First-principles data

Compound, System, Functional, Remark, Result
decomposition of the OH adsorbate to H and O adatoms on mixed Al/Co-terminated CoAl(110), -, r2SCAN+rVV10//rev-vdW-DF2, not checked against measurements; the slab's lower magnetic state isn't used, ΔE of reaction with adsorbates at infinite separation -0.60 eV
SiCl2N(C(CH3)(NCH(CH3)2))(CH(CH3)2)* → iPr-amd* + SiCl2* on the Si-terminated NiSi2(111) surface, "iPr-amd: N,N'-diisopropylacetamidinate", optB88-vdW//rev-vdW-DF2, not checked against measurements, ΔE of reaction with adsorbates at infinite separation -0.06 eV
elementary step CH3F* + * → CH3* + F* on Al3Ti(110) with Al termination, -, optB88-vdW//rev-vdW-DF2, not checked against measurements, ΔE of reaction with adsorbates at infinite separation -1.94 eV
amorphous HfO2 with 6.7 OH per nm², "reaction [C4H9S]* + HfCp2Cl2 → Cl* + [C4H9S]Hf(C5H5)2Cl (HfCp2Cl2 = dichlorobis(cyclopentadienyl)hafnium) at a full inhibitor layer of butanethiol (bound by BuSH + OH* → C4H9S* + H2O; 3.3 per nm²), less one molecule per cell,, 1.19 nm² cell", HSE06-D3(BJ)//r2SCAN+rVV10, not checked against measurements; in the adsorbed product the ligand only bridges to the surface; one patch of a glass that a learned potential made, E(adsorbed products) − E(separated reactants) -0.47 eV
the reaction AlHCl* → AlCl* + H* on Mo(110), -, optB88-vdW//rev-vdW-DF2, this method puts whole depositions too far uphill, ΔE of reaction with adsorbates at infinite separation -0.18 eV
reaction Al(CH3CH(CH2)CH3)(Cp)* → Al(CH3CH(CH2)CH3)* + (Cp)* on Al-terminated γ-TiAl(110), -, r2SCAN+rVV10//rev-vdW-DF2, this method puts whole depositions too far uphill; the slab's lower magnetic state isn't used, ΔE of reaction with adsorbates at infinite separation -0.26 eV
"AlN(0001), with NH2 on three in four of the top Al atoms and NH3 on the rest", "reaction N-H* + Ru(cymene)(chd) → N-Ru(chd)(cymene·H)* (Ru(cymene)(chd) = (1,3-cyclohexadiene)(p-cymene)ruthenium), 1.00 nm² cell", rev-vdW-DF2//r2SCAN+rVV10, not checked against measurements; the path runs on past a lower product; the polar slab has an unscreened field, E(adsorbed products) − E(separated reactants) 1.43 eV
phosphorus-doped oxide (PSG) with 1 P per 8 Si (Si32P4O74 cell), "reaction Si-O + NH3 → Si-NH2 + H-O of one molecule with one Si-O bond, mean over 3 typical bonds", rev-vdW-DF2 on r2SCAN+rVV10 geometries, the same calculation in r2SCAN+rVV10 missed its lab check on reaction energies; the glass is a bond-switching model; at some sites the attacked bond doesn't fully break, "energy change on reaction, starting from the free gas and the gas-free glass (negative when favoured) 0.79 eV"